crystal; space group; functional; volume [A^3/atom]
Ca2V3O8; C2/m; HSE06; 12
Cu2MoPt3; #123; EAM (force field); 14
ZrS2; Fd-3m; MACE-MPA-0+D3(BJ) (machine-learned potential); 23
Cd4AlGa3As4S4; R3m; HSE06; 24
AgAu7CuSn2; #8; PET-OMat-S (machine-learned potential); 19
Ca2O8SnTi2; #12; r2SCAN; 13
Br4I2Rb2Te; #87; LDA; 33
As3MgP; #7; PBEsol; 22
Ca2MnO16Re3; #8; r²SCAN+rVV10; 15
Mg3S2Te; #8; r2SCAN; 26
Br3Cs; #62; r2SCAN; 40
YZn2Ga2; P4/nmm; r2SCAN; 18